DFT results

1. wurtzite AlN (space group P63mc), (Mg_Al + Li_Al) complex, charge -1, spin 1, about Cs symmetry, nucleus: Al with 4 N at 1.85 to 1.91 Å, 1.85 Å from the atom with the most spin, mean of 2 alike: DD-PBE0 on HSE06 geometries (remark: the isotropic part lacks core polarization) isotropic ²⁷Al hyperfine coupling a -14.3 MHz, axial ²⁷Al hyperfine coupling b (A∥ = a + 2b) 0.57 MHz
2. m-HfO2, (W_Hf + Ba_Hf) complex, charge +1, spin 1/2, about C1 symmetry, nucleus: Hf with 7 O at 1.97 to 2.62 Å, 2.25 Å from the atom with the most spin: HSE (remark: a lower, rearranged state exists) net spin on the atom (in its Voronoi cell) -0.014 electrons, net s spin on the atom (in its PAW sphere) -0.001 electrons, net p spin on the atom (in its PAW sphere) -0.001 electrons, net d spin on the atom (in its PAW sphere) -0.013 electrons
3. the reaction Si2H6* + F* → SiH3SiH2* + HF* on Ru/Si-terminated CsCl-type RuSi(110) precovered with 12.3 F per nm², 0.97 nm² cell: harmonic transition-state theory on optB88-vdW//rev-vdW-DF2 (remark: the same calculation in rev-vdW-DF2 missed its lab check on clean surfaces' barriers; the surface itself rearranges; the layer rearranges into a lower form than its reference; a pose with a barely broken bond is lower; an adsorbate has partly split; an adsorbed state may be short-lived; the layer has a lower arrangement that the search missed; may include a further rebuilding of the surface; only an estimate, as no saddle converged) log10 of the backward rate constant in s⁻¹ (300 °C, per site at unit coverages) 5.7
4. HfZrO4 (space group Pc), Sr on Hf's site next to Sr on Hf's site, polar orthorhombic phase, Hf and Zr in alternate (001) planes, charge -1, spin 1/2, about C1 symmetry, nucleus: O with 1 O at 2.06 Å, 1 Hf at 2.11 Å, 1 Zr at 2.11 Å and 1 Sr at 2.28 Å, with the most spin: r2SCAN on HSE06 geometries (remark: this charge is never the stable one) quadrupole coupling eQVzz/h of ¹⁷O -8.52 MHz, net spin on the atom (in its Voronoi cell) 0.548 electrons
5. elementary step AlH(CH3)2* → Al(CH3)2* + H* on Al3Ta(110) (Al termination) with CH3O pre-adsorbed at 8.6 per nm², 1.4 nm² surface supercell: r2SCAN+rVV10//rev-vdW-DF2 (remark: the same calculation in rev-vdW-DF2 missed its lab check on clean surfaces' barriers; the layer has a lower arrangement that the search missed; the surface itself rearranges; the layer rearranges into a higher form than its reference, and a lower one may exist; the barrier may be too low, as DFT didn't follow the whole path; it binds differently on the clean surface) energy of the transition state less that on the clean surface, both relative to the gas 1.49 eV
6. InGaZnO4 (amorphous, surface OH: 6.9 nm⁻²), band of the Ga-O stretch of O bonded to Ga and Si (one mode per cell) at the reacting site after the step O-SiH3* + H2O → O-SiH2(OH)* + H2 (earlier: SiH3(NiPr2) binds at O-H and loses NiPr2 as HNiPr2), 1.2 nm² supercell: r2SCAN+rVV10 (remark: not checked against measurements; one small patch, and a learned potential made the glass; the product may have lower forms) infrared intensity (per cell, field normal to the surface) 3.6 km/mol
7. interstitial O near the interface of SiO2 on the polar faces of 4H-SiC (model 3), 2.8 Å into the amorphous SiO2 from interface 1, the Si face, (0001), of 4H-SiC against SiO2, bonded to 2 Si at charge 0, bonded to 2 Si at charge -2: HSE (remark: one site in one model; this method missed its lab check; includes rebonding) vertical level above valence band of 4H-SiC (charge -2 to -1) 0.37 eV, relaxation energy after the vertical transition (charge -2 to -1) 1.63 eV, mass-weighted displacement ΔQ between the charge states (-1/-2) 7.4 amu^½ Å
8. Hf(CH3)2(a) → Hf(CH3)(a) + CH3(a), HfN(100), Hf/N termination: optB88-vdW//rev-vdW-DF2 (remark: the same calculation in rev-vdW-DF2 missed its lab check) activation barrier from the adsorbed reactant 1.27 eV
9. the aqueous cleavage of the Si-Si bond of SiH3-SiH3 (a cluster model of silicon) by F⁻, 1 further explicit water, etchant at 1 mol/L, associative path: LC-ωPBE-D3(BJ)/SMD//B3LYP-D4 (remark: this method missed its lab check; the change with temperature is unreliable; rough, as its top isn't a saddle; with so few waters the barrier may be far off) log10 of the Eyring rate per bond in s⁻¹ (80 °C, 1 mol/L of etchant) 1.3
10. dangling bond on an As atom bonded to two Ga and one As, near the interface of Al2O3 deposited on the As-terminated GaAs(001) surface, 1.2 Å into the GaAs from interface 1, the upper As-terminated (001) face of GaAs against Al2O3, total charge 0, reaction: As• + HF → As-F + H: HSE (remark: one path at one site in one model; the dangling bond's spin starts on another atom; the released atom ends up bonded, not free; an end point may not be fully relaxed; more than one step, with one saddle converged; the path dips below its end; not checked against measurements) reverse barrier 1.03 eV
11. amorphous In-Ga-Zn oxide (In:Ga:Zn = 2:1:1), O atom (bonded to 1 In, 1 Ga and 2 Zn at 1.87 to 2.22 Å), defect-free, quenched sample 8: r²SCAN (remark: such values missed their lab check; a learned potential made the glass; the sign means little, as η is near 1) quadrupole coupling C_Q of ¹⁷O -3.11 MHz, field-gradient asymmetry η 0.98
12. hydroxylated hexagonal La2O3(0001) surface at a coverage of 10.0 OH nm⁻², F atom (bonded to 3 La of the surface) of reacted F2 (split into 2 × F (on La)), adsorption density 0.83 nm⁻²: r2SCAN ΔSCF on r2SCAN+rVV10 geometries (remark: not checked against measurements; one of several forms of this termination; the surface is metastable, as it has a lower form; other products may be lower; a little less sure, as it converged slowly) core-level F 1s binding-energy shift (relative to F bonded to F in gaseous F2) -9.26 eV, final-state (screening) part of the F 1s shift (relative to F bonded to F in gaseous F2) -3.11 eV
13. amorphous In-Ga oxide (In:Ga = 2:1), O atom (bonded to 1 In and 2 Ga at 1.88 to 2.22 Å), defect-free, quenched sample 7: r²SCAN (remark: such values missed their lab check; a learned potential made the glass) quadrupole coupling C_Q of ¹⁷O 2.86 MHz, field-gradient asymmetry η 0.79
14. SiO2(101) (α-cristobalite, 4.9 single silanols/nm²), band of the bend of OH bonded to Si (mixed with the Si-O stretch of OH bonded to Si; bend of OH bonded to B; the highest in wavenumber of 3 such; 2 modes per cell) at the reacting site before the step B-O-H* + HfCl4 → B-O-HfCl3* + HCl (earlier: BCl3 binds at O-H and loses Cl as HCl, then H2O replaces the grafted group's Cl with OH, releasing HCl (twice)), 1.6 nm² supercell: rev-vdW-DF2 (remark: not checked against measurements) infrared intensity (per cell, field normal to the surface) 42 km/mol
15. interstitially incorporated Ni in amorphous GeO2, -1 charge state, Fermi level at the middle of the gap, averaged over supercells using the most stable site in each: PBEsol on r2SCAN geometries (remark: not checked against measurements; a learned potential made the glass; charge or spin leaves the guest in some cells) solution energy (against bulk Ni) 3.36 eV, solution energy (against a free Ni atom) -2.10 eV
16. HfSiO4 (space group I41/amd), Se on O's site: r2SCAN with HSE06 band edges (remark: an unsure finite-size correction; the host's gap may be too narrow) transition level above valence band (+4/+1) 1.77 eV, transition level below conduction band (+4/+1) 5.48 eV
17. amorphous indium-zinc oxide (1:1 In:Zn), O atom (bonded to 2 In and 2 Zn; 3.82 Å from the defect) at interstitial H (charge +1; as a hydroxyl; nearest metals Zn at 2.5 Å, Zn at 2.5 Å, In at 2.6 Å, Zn at 2.9 Å and Zn at 2.9 Å): r²SCAN (remark: not checked against measurements; a learned potential made the glass; without the cell's charged background, about 0.2 eV higher per unit of positive charge; with the core hole its sign may differ) initial-state O 1s binding-energy shift (relative to its element's mean in the defect-free film) 0.28 eV, initial-state O 1s binding-energy shift (relative to the same atom without the defect) 0.18 eV
18. gas-phase ligand exchange SiH(N(CH3)2)3 + Zn(C2H5)2 → SiH(CH2CH3)(N(CH3)2)2 + Zn(N(CH3)2)(C2H5): r2SCAN-D4//ωB97X-D3(BJ) (remark: not checked against measurements) activation enthalpy at 298 K (from separated reactants, singlet path) 80.5 kJ/mol
19. CH2CNCH2* → CH2NCCH* + H* on Al/Cu-terminated η2-CuAl(001) (axes b < c < a): rev-vdW-DF2 C-H distance in the transition state (breaking bond) 1.48 Å, magnitude of the transition state's imaginary frequency (rigid slab) 1106 cm-1, net Bader charge on the adsorbate in the transition state -1.61 e, zero-point correction to the forward barrier -0.23 eV
20. α-Al2O3, (H_i + Si_Al) complex, total magnetic moment 0 μB for q = +2 and 1 μB for q = +1: DD-r2SCAN (remark: it has rearranged away from the named sites; one charge is never the lowest (negative U); the pair isn't bound at some charges; such values missed their lab check) relaxation energy (charge +2, from the geometry of charge +1) 4.68 eV
21. amorphous In-Ga-Zn oxide (In:Ga:Zn = 2:1:2), O atom (bonded to 2 In and 2 Ga; 2.79 Å from the defect) at an O vacancy holding one H (charge +1; as H on metal; the missing O was bonded to 2 In and 1 Zn; nearest metals In at 2.1 Å, Zn at 2.5 Å, Zn at 2.6 Å, In at 2.7 Å and Zn at 3.2 Å): r²SCAN (remark: not checked against measurements; a learned potential made the glass; without the cell's charged background, about 0.2 eV higher per unit of positive charge; with the core hole its sign may differ) initial-state O 1s binding-energy shift (relative to its element's mean in the defect-free film) 0.75 eV, initial-state O 1s binding-energy shift (relative to the same atom without the defect) -0.04 eV
22. amorphous In-Ga-Zn-O (In:Ga:Zn = 4:1:1), In atom (bonded to 5 O; 3.91 Å from the defect) at an O vacancy (charge 0; the missing O was bonded to 3 In and 1 Zn; nearest metals In at 1.9 Å, In at 2.2 Å, Zn at 2.5 Å, In at 2.6 Å and Ga at 3.2 Å): LAK on r2SCAN geometries (remark: such values missed their lab check, which had only other elements; a learned potential made the glass) quadrupole coupling C_Q of ¹¹⁵In 169 MHz
23. wurtzite GaN (space group P63mc), Ca on Ga's site next to Ca on Ga's site, charge -1, spin 1/2, about Cs symmetry, nucleus: Ga with 4 N at 1.93 to 1.95 Å, 4.66 Å from the atom with the most spin, mean of 2 alike: r2SCAN on HSE06 geometries (remark: the isotropic part lacks core polarization; in a test radical the isotropic part was over 25% off the all-electron value) isotropic ⁶⁹Ga hyperfine coupling a -5.74 MHz, axial ⁶⁹Ga hyperfine coupling b (A∥ = a + 2b) 2.41 MHz
24. amorphous In-Ga-Zn-O (In:Ga:Zn = 1:1:2), O atom (bonded to 2 In and 2 Zn; 3.24 Å from the defect) at an O vacancy (charge 0; the missing O was bonded to 1 In and 2 Zn; nearest metals Zn at 1.6 Å, Zn at 1.6 Å, In at 2.1 Å, Zn at 2.8 Å and In at 3.0 Å): r²SCAN (remark: not checked against measurements; a learned potential made the glass; with the core hole its sign may differ) initial-state O 1s binding-energy shift (relative to its element's mean in the defect-free film) 0.01 eV, initial-state O 1s binding-energy shift (relative to the same atom without the defect) 0.01 eV